Simulation summary

(110)-oriented K2HgO2 surface [I4/mmm], slab thickness = 8.3 Å; TPSS; calculated band gap: 2.48 eV
rock-salt TaC [Fm-3m], (110) surface, 6.3 Å film; DFT-PBEsol; density of states within about 0.2 eV of the Fermi level: 0.353 states/eV per atom
MnFeSe2 [P-3m1]; DFT-PBE; lowest optical phonon at the zone centre (negative if imaginary): 117.6 cm⁻¹
In6Se3Te2S [Cm], 2D slab, 1-layer-thick film; HSE06@PBE (remark: doubtful); electron affinity: 3.89 eV
rhombohedral LaAlO3 [R-3c], (11-20) surface, 5.4 Å film; DFT-PBEsol; electron affinity: 2.19 eV
(010)-oriented VW2CN2 surface [Amm2], slab thickness = 8.5 Å; DFT-PBEsol; work function: 4.57 eV
(111)-oriented fcc Cu surface, slab thickness = 16.8 Å; PW91 (remark: doubtful: it includes the strain energy of another functional's geometry); surface energy: 1.27 J/m² [experiment: Cu (Fm-3m): mean surface energy 1.67 J/m²]
NbMo2 [Fmmm]; PET-MAD-S 1.6 (machine-learned potential); bulk modulus: 160 GPa
Hf4C3N [Pm-3m], V_C (q = 0) defect, 32 atoms per supercell; DFT (r2SCAN); density of states within about 0.4 eV of the Fermi level: 0.180 states/eV per atom
HfTiVN3 [P3m1], v_Ti (q = 0) defect, 24 atoms per supercell; DFT (r2SCAN); mean outward shift of the defect site's first shell of neighbours: 0.065 Å; largest shift of a host atom: 0.194 Å
α-AlF3 [R-3c], neutral Al vacancy, 32-atom cell; DFT-PBEsol; net spin moment of the cell: 3 μB; largest spin moment on one atom: 0.400 μB
Hf2TiC3 [P-3m1], O_i (q = 0) defect, 24 atoms per supercell; r2SCAN+rVV10; density of states within about 0.4 eV of the Fermi level: 0.135 states/eV per atom